Calculated properties

Crystal, Symmetry, System, Functional, Remark, Result
Ru2BiPb3 intermetallic, C2/m, -, DFT-r2SCAN, -, V/N 25.5 Å³/atom
Ti4InN2S, Amm2, -, PET-OMAD-S (machine-learned potential), -, V/N 12.9 Å³/atom
cadmium gallium bismuth telluride (CdGaBiTe), R3m, -, DFT-r2SCAN, -, unit-cell parameter a 4.539 Å; c-axis lattice parameter 22.59 Å; crystal density 6.413 g/cc; average nearest-neighbor distance ⟨dNN⟩ 2.743 Å; Ga–neighbour distance averaged over the 4 closest atoms 2.742 Å
ordered TiPtSe3.5Te0.5, Pm, "neutral platinum antisite on the titanium site (site 2 of 2), 24-atom supercell", DFT-HSE06, -, density of states within about 0.4 eV of the Fermi energy 0.141 states/eV per atom
ordered Hg0.5Zn0.5S, Pmc2_1, -, GW (G0W0 from PBE), -, "computed direct gap Eg,dir 1.343 eV"
Mg7In2 intermetallic, P-31m, "(11-20)-oriented surface, film 5.5 angstroms in thickness", DFT-HSE06, "doubtful: the cells may differ in a second way, such as a distortion that only some of them made, so their differences needn't come from the stated change", work function φ 3.81 eV
Al2O3, Pbcn, "Zr substituting for Al, 1 in 16", DFT-r2SCAN, -, substitution energy 2.11 eV
TiRh2Pd intermetallic, P4/mmm, -, DFT-r2SCAN, -, density of states within about 0.4 eV of the Fermi energy 0.800 states/eV per atom